First-principles data

Lu₄Ca₃Sr₂O₁₁ (C2/m, #12), temperature: 2400
functional: PET-MAD
mean linear thermal expansion coefficient from 300 to 2400 K by molecular dynamics with a universal interatomic potential: 13.9 ppm/K
α_max − α_min among the a, b and c axes (300 K to 2400 K, uMLIP-MD): 2.6 ppm/K